Calculated properties

With DFT-r2SCAN, we obtain for WZ aluminum arsenide an E$_{form}$ of -0.62 eV per atom. In experiments on AlAs (F-43m), the formation enthalpy is -0.60279 eV/atom (298.15 K).

With DFT-r2SCAN, we obtain for SrMnPtO6 (P312) a √⟨u_c²⟩ of O at 298 K of 0.100 Å and a u$_{rms}$ of O perpendicular to c at 298 K of 0.091 Å.

Calculations on SrAlSiN$_{3}$ (P2$_{1}$) with DFT-r2SCAN (remark: signs depend on the cell's orientation) yield a second-order nonlinear coefficient d$_{22}$ of -4.56 pm/V, a second-order nonlinear coefficient d$_{16}$ of 1.99 pm/V, a second-order nonlinear coefficient d$_{23}$ of 1.46 pm/V and a second-order nonlinear coefficient d$_{14}$ of 0.09 pm/V.

With DFT-r2SCAN, we obtain for Sr$_{3}$Mo$_{2}$N$_{6}$ (Imm2) an E$_{form}$ of -0.97 eV per atom.

With r²SCAN and r²SCAN+rVV10, we obtain for MgZnSe$_{2}$ (P3m1) a max. EO coefficient r$_{ij}$ of 1.75 pm/V, a maximum electro-optic figure of merit n³r of 21.2 pm/V and a maximum electro-optic figure of merit n³r/ε (ε along the field) of 2.62 pm/V.

Calculations on electron transport in KSrNb$_{2}$O$_{6}$F (Immm) with HSE06 + SOC yield a 600 K Seebeck coefficient when doped to 1e+18 carriers per cubic centimeter of -595 μV K⁻¹, a 600 K Seebeck coefficient when doped to 1e+19 carriers per cubic centimeter of -397 μV K⁻¹, a 600 K Seebeck coefficient when doped to 1e+20 carriers per cubic centimeter of -201 μV K⁻¹ and a 600 K Seebeck coefficient when doped to 1e+21 carriers per cubic centimeter of -41 μV K⁻¹.

With DFT-r2SCAN, we obtain for KTbP$_{4}$O$_{12}$ (P2$_{1}$) a high-frequency dielectric constant ε$_{∞}$ of 2.59, an ionic contribution to the dielectric constant of 4.06, a n of 1.61, a birefringence δ of 0.019, an electronic zero-frequency reflectivity R(0) of 0.054 and an α$_{e}$ of 19.6 Å³ per formula unit.

Calculations on Bi3O5 (P-1) with r²SCAN + SOC (remark: The undoped crystal's own electrons and holes change the coefficient by 10 μV/K or more up to 10¹⁸ per cm³ at 900 K, and the second set's often at heavier doping and lower temperature too. Those values hang on the gap, and on giving electrons and holes the same relaxation time. r2SCAN usually makes a gap too narrow. HSE06 gives these bands a gap of 2.10 eV) yield an undoped electrical conductivity over relaxation time along the best-conducting direction at 900 K of 0.0041 ×10¹⁸ per Ω m s, an undoped σ/τ along the second-best conducting axis at 900 K of 0.0011 ×10¹⁸ per Ω m s and a smallest eigenvalue of the σ/τ tensor at zero doping and 900 K of 0.00046 ×10¹⁸ per Ω m s.

With r²SCAN+rVV10, we obtain for RbBeI3 (C2/m) (remark: without LO-TO splitting) a highest-frequency Γ mode without LO–TO splitting of 466 1/cm.

Calculations on CaLaPt$_{2}$ (Amm2) with PBEsol + SOC yield a superconducting transition temperature for μ* = 0.10 of 0.00 K and a superconducting transition temperature for μ* = 0.16 of 0.00 K.

Calculations on p-type transport in AgInTeS (Cc) with r²SCAN + SOC (remark: The undoped crystal's own electrons and holes change the coefficient by 10 μV/K or more up to 10¹⁹ per cm³ at 900 K, and the second set's often at heavier doping and lower temperature too. Those values, of which some even have their sign reversed, hang on the gap, and on giving electrons and holes the same relaxation time. r2SCAN usually makes a gap too narrow. HSE06 gives these bands a gap of 1.09 eV) yield a peak τ-scaled power factor σS²/τ at 300 K of 7.7 ×10¹⁰ W/(m K² s), a peak τ-scaled power factor σS²/τ at 600 K of 23 ×10¹⁰ W/(m K² s) and a peak τ-scaled power factor σS²/τ at 900 K of 35 ×10¹⁰ W/(m K² s).

With r²SCAN+rVV10 and HSE06, we obtain for manganese silicon telluride (P$\bar{3}$1c) a centre of the most intense infrared absorption band of 355 1/cm, an integrated intensity of the strongest infrared absorption band of 944 km/mol, a ΣI_IR of 2583 km/mol and a max. polar LO freq. of 367 1/cm.